freestanding Hf$_{0.5}$Zr$_{0.5}$O$_{2}$ membrane with (001) faces and 6 cation layers, derived from the monoclinic P21/c polymorph, Hf and Zr in alternate planes, with 4 H2O taken up on each face per 27 Å² cell by HSE06 on r²SCAN+rVV10 geometries (remark: not checked against measurements; some molecules are loosely bound and turn easily; sensitive to the arrangement of H; the k-mesh can miss a band edge) -> electron affinity (from the bulk band edge, face with the lower vacuum level) 2.01 eV
a free-standing (101) film of 7 cation layers cut from polar orthorhombic (Pca21) ZrO2, polar axis c, bare by r²SCAN+rVV10 (remark: not checked against measurements; it may have no barrier to the lower form; only metastable; the k-mesh can miss a band edge) -> electron affinity (polarization's positive face) 1.75 eV, theoretical band gap (counting any surface states) 3.1 eV
free-standing rutile (P42/mnm) TiO$_{2}$(110) slab with 6 cation layers, 2×1 cell, bare, doped with 1 Hf for Ti per 38 Å² cell, dopants in the outermost cation layer by one-shot HSE06 on r²SCAN+rVV10 orbitals and geometries (remark: not checked against measurements; one-shot gaps come out too wide in this compound; the k-mesh can miss a band edge) -> electron affinity (face near the dopants) 4.57 eV, electron affinity (far face) 4.36 eV, theoretical band gap (counting any surface states) 4.0 eV
free-standing rutile (P42/mnm) SnO$_{2}$(100) slab with 6 cation layers, 2×1 cell, with 2 × (O replaced by 2 F) on each face per 30 Å² cell by one-shot HSE06 on r²SCAN+rVV10 orbitals and geometries (remark: not checked against measurements; the k-mesh can miss a band edge) -> electron affinity (from the bulk band edge, mean of both faces) 7.81 eV
a free-standing (101) film of 5 cation layers cut from tetragonal (P42/nmc) HfO2, indexed on a 3.6 × 3.6 × 5.2 Å cell, with 4 × (O added as a peroxide) on each face per 45 Å² cell by r²SCAN+rVV10 (remark: not checked against measurements; it may have no barrier to the lower form; only metastable; the k-mesh can miss a band edge) -> electron affinity (from the bulk band edge, mean of both faces) 3.04 eV